| Crystal | Symmetry | System | Theory | Result |
|---|---|---|---|---|
| BN | - | recoiling N atom, hexagonal BN structure, bonded to 3 B, 192-atom cell at 0 K, at r2SCAN+rVV10's lattice, kicked about 3° off [0001], 88° from pointing at a bonded neighbour, on a line that passes 0.2 Å from the B atom 3.2 Å ahead | r2SCAN molecular dynamics | greatest distance of the primary recoil atom from its original site for an initial kinetic energy of 11.9 eV 1.55 Å; greatest distance of the primary recoil atom from its original site for an initial kinetic energy of 14.3 eV 1.70 Å; greatest distance of the primary recoil atom from its original site for an initial kinetic energy of 17.2 eV 1.85 Å; greatest distance of the primary recoil atom from its original site for an initial kinetic energy of 20.6 eV 2.03 Å; greatest distance of the primary recoil atom from its original site for an initial kinetic energy of 24.8 eV 2.80 Å; greatest distance of the primary recoil atom from its original site for an initial kinetic energy of 29.7 eV 2.98 Å |
| AlSb | F-43m | Al primary knock-on atom (PKA), bonded to 4 Sb, 144-atom cell at 0 K, kicked along [0.34 0.92 -1], 49° from pointing at a bonded neighbour, on a line that passes 1.1 Å from the Al atom 4.2 Å ahead | r2SCAN molecular dynamics | greatest distance of the primary recoil atom from its original site for an initial kinetic energy of 6.91 eV 3.76 Å; greatest distance of the primary recoil atom from its original site for an initial kinetic energy of 7.57 eV 5.47 Å; greatest distance of the primary recoil atom from its original site for an initial kinetic energy of 8.29 eV 5.71 Å |